compound, space group, case, method, remark, result
orthorhombic HfZrO4 (HZO), Cmmm, substitutional Ti on the Hf site, DFT-HSE06, this charge state isn't settled, "shortest Ti–O bond length, q = +2 1.83 angstrom; distance of the Ti atom from the lattice site, charge +2 0.32 angstrom; shortest Ti–O bond length, q = 0 1.97 angstrom; distance of the Ti atom from the lattice site, charge 0 0.02 angstrom; shortest Ti–O bond length, q = -1 2.05 angstrom; distance of the Ti atom from the lattice site, charge -1 0.00 angstrom"
pristine (0001) facet of α-phase Al2O3, -, "surface Al atom (bonded to 3 O, and to Cl of the adsorbate; 0.5 Å above the adsorbate-free surface's top heavy atom) beside reacted SnCl4 (split into Cl3Sn (on Al and O) and Cl (on Al)), at a coverage of 0.73/nm²", r²SCAN on r²SCAN+rVV10 geometries, other products may be lower, "Bader charge on Al in the ground state 2.47 e; QTAIM charge of Al in the presence of the core hole, including the hole's charge 2.90 e"
vapor-phase conversion of Ga(CH3)3 and CH3 into Ga(CH2)(CH3)2 and CH4 by an abstraction mechanism, -, -, transition-state theory with Eckart tunneling on ωB97M-V//ωB97X-D3(BJ), -, decadic logarithm of the reaction rate constant in cm³ per molecule per second at 100 °C in the high-pressure limit -18.2; decadic logarithm of the reaction rate constant in cm³ per molecule per second at 200 °C in the high-pressure limit -17.1; decadic logarithm of the reaction rate constant in cm³ per molecule per second at 300 °C in the high-pressure limit -16.3; decadic logarithm of the reaction rate constant in cm³ per molecule per second at 400 °C in the high-pressure limit -15.6
Er-doped tetragonal (P42/nmc) ZrO2 with Er on 6.25% of cation sites and compensating vacancies on 1.56% of O sites, -, "coherent with the (001) plane of the polar phase at +2% biaxial strain, in its own most stable orientation, one SQS supercell (Zr30Er2O63)", DFT-PBEsol, "the same calculation in r2SCAN+rVV10 missed its lab check; the tetragonal cell is distorted, and is tetragonal only on average", "ε_r^S (static, mean) 33.4; clamped out-of-plane static dielectric constant with the c axis lying in the film plane 32.8; lowest principal low-frequency permittivity at constant strain, electronic plus ionic 19.4; intermediate principal low-frequency dielectric constant at constant strain, ionic plus electronic 32.1; largest principal low-frequency dielectric constant, clamped (fixed strain) 48.6"
S-for-Ge substitution in suspended single-layer GeS with puckered (phosphorene-like) structure, -, -, DFT-HSE06, an unsure charge correction; a charge is only barely stable; such values missed their lab check, ε(2+/1+) − E_v 0.10 eV; E_c − ε(2+/1+) 2.36 eV; (+2/+1) charge transition level relative to the vacuum level -5.49 eV
amorphous Si36O75H6 cell representing SiO2 with one OH per six silicon atoms, -, "reaction Si-O + HCl → Si-Cl + H-O of one molecule with one Si-O bond, scission of a representative 1.6 Å bond, with 4 O around the attacked silicon and 2 Si subtending 150° at the leaving oxygen", r²SCAN on r²SCAN+rVV10 geometries, "barely checked against measurements; the glass is a bond-switching model; probably about 0.2 eV too low, to judge by coupled cluster on molecules", energy of the activated complex relative to the free gas and the bare glass 1.94 eV; E_act with respect to the molecule's most favorable state next to the bond 2.13 eV
an isolated pair of neutral Cr and Co atoms, -, "lowest electronic state found, relative to the separate atoms", scalar-relativistic Hartree-Fock, not checked against measurements, interaction energy ΔE_int at 0.2 Å 11795.3 eV; interaction energy ΔE_int at 0.25 Å 7146.0 eV; interaction energy ΔE_int at 0.3 Å 4583.5 eV; interaction energy ΔE_int at 0.35 Å 3106.5 eV; interaction energy ΔE_int at 0.4 Å 2202.8 eV; interaction energy ΔE_int at 0.45 Å 1575.6 eV
amorphous SiO2 with 4.1 OH per nm², -, "reaction Ru(acac)2(CO)2 → Ru(acac)2(CO)* + CO (Ru(acac)2(CO)2 = bis(acetylacetonato)dicarbonylruthenium) at a full inhibitor layer of (dimethylamino)trimethylsilane (bound by SiMe3(NMe2) + H* → SiC3H9* + C2H7N; 2.8 per nm²), 1.45 nm² cell", optB88-vdW//r²SCAN+rVV10, not checked against measurements; one patch of a glass that a learned potential made; the separated products may be too high; the slab has a lower form, "overall reaction energy, separated reactants to separated products 1.93 eV"